Computed values

crystal & symmetry & system & method & remark & highest optical phonon frequency at Γ [cm-1] \\
\hline
Ca3PBr3 & Pm-3m & -1.5% uniaxial strain along [001] & r2SCAN+D3(BJ) & without LO-TO splitting & 259 \\
Mg2NbCu3 & P4/mmm & - & PBEsol & without LO-TO splitting & 263 \\